With RPBE, we obtain for Sn substituting for Al at the Σ3 (111)[11̄0] symmetric tilt grain boundary in CsCl-type RuAl (number of solute atoms per unit GB area = 1.62 nm⁻²) (remark: not checked against measurements) a segregation energy from the same sort of site in bulk RuAl (negative if bound) (most stable site) of -0.29 eV.